DFT results

| crystal | system | theory | remark | result |
|---|---|---|---|---|
| bare Ru(0001) | reaction Ru(EtCp)2 → C14H17Ru* + H* (by C-H scission; Ru(EtCp)2 = bis(ethylcyclopentadienyl)ruthenium) at a full inhibitor layer of 2,2,6,6-tetramethyl-3,5-heptanedione (enol) (bound by Hthd → C11H19O2* + ½ H2; 1.9 per nm²), less one molecule per cell,, 1.57 nm² cell, gas at 10 Pa | transition-state theory on optB88-vdW//r²SCAN+rVV10 | not checked against measurements; the inhibitors move aside, over an unknown barrier; with estimated vibrations | Arrhenius activation energy of the reaction from the adsorbed state (250 °C) 0.89 eV; log10 of the rate constant of the reaction from the adsorbed state in s⁻¹ (250 °C) 4.5; log10 of the reverse rate constant in s⁻¹ (250 °C) 6.8; log10 of the reaction probability per collision (250 °C) -0.1 |
| clean molybdenum (110) surface | reaction Si(OH)(OtBu)3 → Si(OH)(OtBu)2* + OtBu* (Si(OH)(OtBu)3 = tris(tert-butoxy)(hydroxy)silane), 1.12 nm² supercell, gas pressure 10 Pa | transition-state theory on optB88-vdW//r²SCAN+rVV10 | r2SCAN+rVV10 missed its lab check on sticking probabilities; crowded by its periodic images; the adsorbed molecule has a nearly broken bond; with estimated vibrations | Arrhenius activation energy of the reaction from the adsorbed state (250 °C) 0.17 eV; log10 of the rate constant of the reaction from the adsorbed state in s⁻¹ (250 °C) 11.0 |
| bare Cu(110) | reaction SiMe3(NMe2) → C5H14NSi* + H* (by C-H scission; SiMe3(NMe2) = (dimethylamino)trimethylsilane), 1.08 nm² cell, gas at 10 Pa | transition-state theory on optB88-vdW//r²SCAN+rVV10 | r2SCAN+rVV10 missed its lab check on sticking probabilities | Arrhenius activation energy of the reaction from the adsorbed state (250 °C) 1.02 eV; log10 of the rate constant of the reaction from the adsorbed state in s⁻¹ (250 °C) 2.2; log10 of the reverse rate constant in s⁻¹ (250 °C) 4.2; log10 of the reaction probability per collision (250 °C) -6.6 |
| amorphous Al2O3 with 7.2 OH per nm² | reaction [C2H3O2]* + Ru(tmm)(CO)3 → [C2H3O2]Ru(tmm)(CO)2* + CO (Ru(tmm)(CO)3 = tricarbonyl(trimethylenemethane)ruthenium) at a full inhibitor layer of acetic acid (bound by AcOH + OH* → C2H3O2* + H2O; 5.4 per nm²), 1.11 nm² cell, gas at 10 Pa | transition-state theory on rev-vdW-DF2//r²SCAN+rVV10 | not checked against measurements; an unconfirmed saddle; one patch of a glass that a learned potential made; the reference layer relaxed to a lower form; the slab has a lower form; with estimated vibrations | Arrhenius activation energy of the reaction from the adsorbed state (250 °C) 1.69 eV; log10 of the rate constant of the reaction from the adsorbed state in s⁻¹ (250 °C) -4.3; log10 of the reverse rate constant in s⁻¹ (250 °C) 6.0; log10 of the reaction probability per collision (250 °C) -18.8 |
| a-SiO2 (4.1 OH/nm²) | reaction O-[C3H9Si]* + WCl5 → O-WCl4* + [C3H9Si]Cl at a full inhibitor layer of (dimethylamino)trimethylsilane (bound by SiMe3(NMe2) + H* → SiC3H9* + C2H7N; 2.8 per nm²), 1.45 nm² supercell, gas pressure 10 Pa | transition-state theory on r²SCAN+rVV10 | not checked against measurements; one patch of a glass that a learned potential made; the slab has a lower form; with estimated vibrations | Arrhenius activation energy of the reaction from the adsorbed state (400 °C) 1.91 eV; log10 of the prefactor of the reaction from the adsorbed state in s⁻¹ (400 °C) 12.6; log10 of the rate constant of the reaction from the adsorbed state in s⁻¹ (400 °C) -1.7; log10 of the reverse rate constant in s⁻¹ (400 °C) 6.3; log10 of the reaction probability per collision (400 °C) -15.2 |
| a-HfO2 (6.7 OH/nm²) | reaction [C4H10N]* + HfCp(NMe2)3 → NMe2* + [C4H10N]Hf(C5H5)(NMe2)2 (HfCp(NMe2)3 = (cyclopentadienyl)tris(dimethylamido)hafnium) at a full inhibitor layer of butylamine (bound by BuNH2 + OH* → C4H10N* + H2O; 4.2 per nm²), less one molecule per cell,, 1.19 nm² supercell, gas pressure 10 Pa | transition-state theory on r²SCAN+rVV10 | not checked against measurements; from a constrained structure, not a true saddle; one patch of a glass that a learned potential made; the constraint may raise the top; with estimated vibrations | Arrhenius activation energy of the reaction from the adsorbed state (250 °C) 1.28 eV; log10 of the prefactor of the reaction from the adsorbed state in s⁻¹ (250 °C) 8.1; log10 of the rate constant of the reaction from the adsorbed state in s⁻¹ (250 °C) -4.2; log10 of the reaction probability per collision (250 °C) -16.6 |
| hydroxylated monoclinic ZrO2(-111), with 4.5 bridging OH per nm² | reaction C5H7O2* + H2 → Hacac + H* at a full inhibitor layer of acetylacetone (enol) (bound by Hacac + OH* → C5H7O2* + H2O; 3.0 per nm²), 1.33 nm² cell, gas at 10 Pa | transition-state theory on r²SCAN+rVV10 | this method missed its lab check on layers' densities and losses | Arrhenius activation energy of the reaction from the adsorbed state (250 °C) 2.29 eV; log10 of the prefactor of the reaction from the adsorbed state in s⁻¹ (250 °C) 11.8; log10 of the rate constant of the reaction from the adsorbed state in s⁻¹ (250 °C) -10.3; log10 of the reverse rate constant in s⁻¹ (250 °C) 11.3; Arrhenius activation energy of desorption of the gaseous product (250 °C) 0.71 eV; log10 of the prefactor of desorption of the gaseous product in s⁻¹ (250 °C) 19.0 |
| clean platinum (111) surface | reaction Hf(NMe2)4 → C8H23HfN4* + H* (by C-H scission; Hf(NMe2)4 = tetrakis(dimethylamido)hafnium) at a full inhibitor layer of butanethiol (bound by BuSH → C4H9S* + ½ H2; 5.4 per nm²), less one molecule per cell,, 1.67 nm² supercell, gas pressure 10 Pa | transition-state theory on rev-vdW-DF2//r²SCAN+rVV10 | not checked against measurements; an unconfirmed saddle; with estimated vibrations | Arrhenius activation energy of the reaction from the adsorbed state (250 °C) 1.83 eV; log10 of the rate constant of the reaction from the adsorbed state in s⁻¹ (250 °C) -8.4; log10 of the reaction probability per collision (250 °C) -21.9 |